Computed values

Task: estimate the rev-vdW-DF2 result for orthorhombic SnS (space group Amm2).
Answer: density of states within about 0.2 eV of the Fermi level 0.052 states/eV per atom

Task: estimate the PET-OMat-S (machine-learned potential) result for rhombohedral ordered Hg₀.₇₅Cd₀.₂₅Se₀.₅Te₀.₅ (space group R3m) (remark: without LO-TO splitting).
Answer: highest zone-center phonon 156 cm⁻¹

Task: estimate the rVV10 result for cubic Ir₂ZnAl (space group Pm3̄m) (remark: doubtful).
Answer: density of states within about 0.4 eV of the Fermi level 0.266 states/eV per atom

Task: estimate the rVV10 result for triclinic C₆H₂Ga₂Cl₂O₄ (space group P1̄).
Answer: volume 13.0 Å³ per atom